1. HfMoN₂ in P6̄m2: PET-OMAD-S (machine-learned potential) formation energy from the elements -1.10 eV/atom
2. TiVCrMn in F4̄3m: r2SCAN formation energy from the elements 0.05 eV/atom
3. TiSn₂S₂SeTe₃ in P1: r2SCAN+D3(BJ) formation energy from the elements -0.54 eV/atom
4. ordered TiAgCuAl₀.₂₅Ga₀.₇₅ in P4̄3m: TM (remark: doubtful: it includes the strain energy of another functional's geometry) formation energy from the elements -0.12 eV/atom
5. V₃C in Cmcm: optB88-vdW (remark: doubtful: it includes the strain energy of another functional's geometry) formation energy from the elements -0.40 eV/atom
6. Ti3MnCo4 in Im-3m: PBEsol formation energy from the elements -0.32 eV/atom
7. ZrSn₂Se₆ in R3̄, ultrathin sheet, layer number N = 1: r2SCAN (remark: doubtful: it includes the strain energy of another functional's geometry) formation energy from the elements -0.72 eV/atom
8. BaSeAs2O8 in C2/m: SevenNet-0 (machine-learned potential) formation energy from the elements -1.34 eV/atom
9. TlHClBr in Cm: PBEsol formation energy from the elements -0.70 eV/atom
10. ordered PtSe₁.₅S₀.₅ in P3̄m1: r2SCAN+D3(BJ) formation energy from the elements -0.46 eV/atom
11. Hf₂Co₂Au in P4/mbm: PET-OMat-S (machine-learned potential) formation energy from the elements -0.46 eV/atom
12. PdAu₄SnAs₂ in Immm: PET-MAD-S 1.6 (machine-learned potential) formation energy from the elements 0.03 eV/atom